Computed values

- BaMg3 (P63/mmc): optPBE-vdW DOS near EF (about ±0.2 eV) 0.975 states/eV per atom